First-principles data

When PbBi2S4 in R-3m, rhombohedral is calculated with HSE06, the computed lowest direct band-gap energy E_dir is 1.343 eV.

We ran LDA on LiYPtSn in F-43m, cubic and found that its mean atomic volume is 18 Å³/atom.

We ran r²SCAN+rVV10 on Y3AlGeO8 in Cm and found that its electron effective mass is 0.49 m_0.

We ran HLE17 on Cs2BiOF5 in I4mm and found that its computed lowest direct band-gap energy E_dir is 2.152 eV.

When ReMo2S4SeTe in Cm, monoclinic is calculated with SCAN (remark: doubtful: it includes the strain energy of another functional's geometry), the alloy formation enthalpy from the Cm parent compounds Mo3S4SeTe and Re3S4SeTe is 27.78 meV/atom.

We ran r2SCAN on Ta2NiAl3 in P63/mmc, hexagonal and found that its cell parameter a is 5.089 Å, its c-axis length is 7.801 Å, its density is 9.521 g/cc, its mean nearest-neighbour distance is 2.576 Å, its minimum distance from Ta to its nearest neighbors is 2.835 Å and its longest Ta–X distance (X = first-shell neighbor) is 3.125 Å.

We ran PBEsol on TaMoGe2Si2 in C2/m, monoclinic and found that its mean atomic volume is 15 Å³/atom.

When Ba2ZnTe2F2 in P-4m2, tetragonal is calculated with SevenNet-0 (machine-learned potential) (remark: without LO-TO splitting), the highest-frequency Γ mode without LO–TO splitting is 240 1/cm.

We ran r2SCAN on GaAl5Sb3As3 in P3m1 and found that its lowest optical phonon frequency at Γ (imaginary shown as negative) is 36.71 1/cm, its average κL at room temperature is 30.18 W/m·K, its κL (⊥ c, 300 K) is 35.31 W/m·K and its isotropic average of the lattice thermal conductivity tensor at room temperature in the absence of isotopic disorder is 30.75 W/m·K.

We ran PBEsol on CaMg2AsBi in P3m1, trigonal and found that its orientationally averaged effective hole mass (harmonic average) is 0.176 m_0, its G_Hill is 29.05 GPa, its VRH Young's modulus is 71.62 GPa, its c11 is 84.27 GPa and its c12 is 31.69 GPa.

When BeLi2Br4 in I-42m is calculated with PET-OMAD-S (machine-learned potential) (remark: without LO-TO splitting), the highest-frequency Γ mode without LO–TO splitting is 487 1/cm.

We ran TASK on RbCsSe in P4/nmm, tetragonal and found that its computed energy gap is 4.3 eV.